PBE predicts that the Br(Se) defect (site 1 of 3) in ordered MgTe0.25Se0.75 in R3m (1 in every 12, with -3% equibiaxial strain parallel to (0001) in the ordered crystal's frame) has a substitution energy E_sub of 1.65 eV. PBE predicts that the Ga(Sn) defect in kesterite CZTS (1-in-4 replacement) has a substitution energy E_sub of -0.69 eV. PBE+D3(BJ) predicts that the As(Se) defect (site 1 of 2) in 4Hb-tantalum diselenide in P63/mmc (1-in-24 replacement) has a substitution energy E_sub of 0.99 eV. r²SCAN predicts that the Sn(Sb) defect in titanium diantimonide in I4/mcm (1-in-16 replacement) has a substitution energy E_sub of 0.28 eV. PW91 predicts that N substituting for O (site 2 of 6) in Hf2ZrTiO8 in Pmm2 (1 in 16) has a substitution energy E_sub of 4.90 eV. PET-MAD-S 1.6 (machine-learned potential) predicts that the Si(Hf) defect in HfSnO4 in Cmmm (1-in-4 replacement) has a substitution energy E_sub of 4.03 eV. MACE-MPA-0+D3(BJ) (machine-learned potential) gives the Cl(Se) defect in CdI2-type hafnium diselenide (1-in-18 replacement) a substitution energy E_sub of -0.99 eV. PBE gives Ga substituting for Si in Co4SiGe3 in R3 (1 in 4) a substitution energy E_sub of 0.41 eV. SevenNet-l3i5 (machine-learned potential) gives As substituting for Te (site 3 of 4) in WTe2 in Pmn21 (1 in 16) (remark: doubtful: it includes the strain energy of another functional's geometry) a substitution energy E_sub of 0.39 eV. PBEsol predicts that the P(N) defect (site 6 of 6) in AlGa3In2N6 in P3m1 (1-in-24 replacement) has a substitution energy E_sub of 1.80 eV. AM05 predicts that the B(Si) defect in ordered Ge0.875Si0.125 in R3 (1-in-4 replacement) (remark: doubtful: it includes the strain energy of another functional's geometry) has a substitution energy E_sub of 0.65 eV. PBEsol predicts that the C(N) defect (site 4 of 4) in alpha-silicon nitride in P31c (1-in-16 replacement) has a substitution energy E_sub of 4.02 eV. vdW-DF2 predicts that the H(F) defect in chromium(III) fluoride in R-3c (1-in-24 replacement) (remark: doubtful: it includes the strain energy of another functional's geometry) has a substitution energy E_sub of 4.19 eV. PET-OMAD-S (machine-learned potential) gives the Al(Si) defect in FeSi-type ruthenium monosilicide in P213 (1-in-16 replacement) a substitution energy E_sub of 0.27 eV. r²SCAN gives Sr substituting for Ba in BaPtSi3 in I4mm (1 in 5) a substitution energy E_sub of -0.20 eV. PBEsol gives the Mn(Cr) defect in AlCo2Cr in Fm-3m (1-in-8 replacement) a substitution energy E_sub of -0.49 eV. PBE+D3(BJ) predicts that the Al(Ga) defect (site 2 of 2) in ordered In0.5Ga0.5Se in P3m1 (1-in-8 replacement) has a substitution energy E_sub of -0.24 eV. PBE gives the Si(N) defect in Al3NP2 in C222 (1-in-4 replacement) (remark: doubtful: it includes the strain energy of another functional's geometry) a substitution energy E_sub of 2.88 eV. PBEsol+D3(BJ) gives the H(O) defect (site 1 of 2) in ZnMg2O3 in Immm (1-in-15 replacement) (remark: doubtful: it includes the strain energy of another functional's geometry) a substitution energy E_sub of 6.57 eV. PBE gives the As(Si) defect (site 5 of 5) in ordered Sn0.0625Ge0.0625Si0.875 in P-42m (1-in-28 replacement) a substitution energy E_sub of 0.52 eV. r2SCAN+D3(BJ)-ATM gives the As(S) defect (site 1 of 3) in ZrHf2S6 in P-3m1 (1-in-24 replacement) a substitution energy E_sub of 3.04 eV. PBE gives F substituting for O (next to 1 Ir and 2 Ti) in TiIrO4 in Pmmm (1 in 16) a substitution energy E_sub of -0.39 eV. r²SCAN predicts that the Sb(Zn) defect in ZnCdSeTe in R3m (1-in-7 replacement) (remark: doubtful) has a substitution energy E_sub of 3.03 eV. PET-OMAD-S (machine-learned potential) gives the Zn(Ga) defect (site 3 of 4) in AlGa2Li2Ge in P1 (1-in-8 replacement) a substitution energy E_sub of 0.27 eV.